Simulation summary

cubic copper(I) oxide (Cu$_{2}$O) (space group Pn-3m), (111) biaxial strain, ε = +1.2%
functional: DFT-PBE
a: 4.314 angstrom
mass density: 5.925 g cm⁻³
mean nearest-neighbor separation: 1.867 angstrom
smallest first-neighbour distance of copper: 1.864 angstrom
maximum distance from Cu to its first-shell neighbors: 1.870 angstrom
ε$_{zz}$ (z normal to the (111) plane): -2.086 %
expt.: unstrained Cu2O (cuprite, Pn-3m): a = 4.27 Å, density 6.1047 g/cm³ (299 K, X-ray density)